DFT results

Compound; Symmetry; Functional; Result
Ga4Cu3Zr2; Cmce; DFT-r2SCAN; "mean atoms-in-molecules (AIM) charge on Zr 1.41 e; mean atoms-in-molecules (AIM) charge on Cu -0.48 e; mean atoms-in-molecules (AIM) charge on Ga -0.34 e"
PbNaCsO3; Cmcm; DFT-r2SCAN; "mean atoms-in-molecules (AIM) charge on Cs 0.83 e; mean atoms-in-molecules (AIM) charge on Na 0.88 e; mean atoms-in-molecules (AIM) charge on Pb 1.94 e; mean atoms-in-molecules (AIM) charge on O -1.22 e"
SmPrTl2S4; P2/m; r2SCAN+rVV10; "mean atoms-in-molecules (AIM) charge on Tl 0.61 e; mean atoms-in-molecules (AIM) charge on Pr 1.95 e; mean atoms-in-molecules (AIM) charge on Sm 1.94 e; mean atoms-in-molecules (AIM) charge on S -1.28 e"
VWMo; Amm2; DFT-r2SCAN; "mean atoms-in-molecules (AIM) charge on V 0.73 e; mean atoms-in-molecules (AIM) charge on W -0.52 e; mean atoms-in-molecules (AIM) charge on Mo -0.21 e"
YSc2MgZn4; R-3m; DFT-r2SCAN; "mean atoms-in-molecules (AIM) charge on Y 1.50 e; mean atoms-in-molecules (AIM) charge on Sc 1.40 e; mean atoms-in-molecules (AIM) charge on Mg 1.53 e; mean atoms-in-molecules (AIM) charge on Zn -1.46 e"
VNb2TaTe8; R3m; r2SCAN+rVV10; "mean atoms-in-molecules (AIM) charge on Ta 1.29 e; mean atoms-in-molecules (AIM) charge on Nb 1.21 e; mean atoms-in-molecules (AIM) charge on V 1.13 e; mean atoms-in-molecules (AIM) charge on Te -0.60 e"
Sn2NaF5; P4_2/nbc; DFT-r2SCAN; "mean atoms-in-molecules (AIM) charge on Na 0.91 e; mean atoms-in-molecules (AIM) charge on Sn 1.57 e; mean atoms-in-molecules (AIM) charge on F -0.81 e"
IrRuMg4La2; Amm2; DFT-r2SCAN; "mean atoms-in-molecules (AIM) charge on La 1.13 e; mean atoms-in-molecules (AIM) charge on Mg 1.09 e; mean atoms-in-molecules (AIM) charge on Ru -3.19 e; mean atoms-in-molecules (AIM) charge on Ir -3.44 e"
palladium triphosphide (PdP3); Im-3; DFT-r2SCAN; "mean atoms-in-molecules (AIM) charge on Pd 0.03 e; mean atoms-in-molecules (AIM) charge on P -0.01 e"
GaIn3Sc4; P4/mmm; DFT-r2SCAN; "mean atoms-in-molecules (AIM) charge on Sc 1.28 e; mean atoms-in-molecules (AIM) charge on In -1.22 e; mean atoms-in-molecules (AIM) charge on Ga -1.47 e"
Fr5CuSb2; R-3m; r2SCAN+rVV10; "mean atoms-in-molecules (AIM) charge on Fr 0.64 e; mean atoms-in-molecules (AIM) charge on Cu -0.32 e; mean atoms-in-molecules (AIM) charge on Sb -1.45 e"
Ca4MgCu; F-43m; DFT-r2SCAN; "mean atoms-in-molecules (AIM) charge on Ca 1.10 e; mean atoms-in-molecules (AIM) charge on Mg -1.76 e; mean atoms-in-molecules (AIM) charge on Cu -2.66 e"
InPt4Y; F-43m; DFT-r2SCAN; "mean atoms-in-molecules (AIM) charge on Y 1.85 e; mean atoms-in-molecules (AIM) charge on Pt -0.63 e; mean atoms-in-molecules (AIM) charge on In 0.69 e"
Pt2Rh9Fe; P4/mmm; DFT-r2SCAN; "mean atoms-in-molecules (AIM) charge on Fe 0.79 e; mean atoms-in-molecules (AIM) charge on Rh -0.02 e; mean atoms-in-molecules (AIM) charge on Pt -0.30 e"
IrCo3; Pm-3m; DFT-r2SCAN; "mean atoms-in-molecules (AIM) charge on Co 0.29 e; mean atoms-in-molecules (AIM) charge on Ir -0.86 e"
C6H4N2O7U; C2; r2SCAN+rVV10; "mean atoms-in-molecules (AIM) charge on U 3.11 e; mean atoms-in-molecules (AIM) charge on C 0.98 e; mean atoms-in-molecules (AIM) charge on O -1.15 e; mean atoms-in-molecules (AIM) charge on N -1.28 e; mean atoms-in-molecules (AIM) charge on H 0.40 e"